First-principles data

I1 O6 Pb1 Rb1 in P6322 by DFT (r2SCAN) -> average electron effective mass 0.58 m0
Al2 S1 Si1 in I-42d by DFT (r2SCAN) -> average electron effective mass 0.41 m0
Ni1 Se5 Zn4 in P1 by DFT (r2SCAN) -> average electron effective mass 2.80 m0
Br6 Mn1 Rb2 in Fm-3m by r2SCAN+U+rVV10 -> average electron effective mass 1.40 m0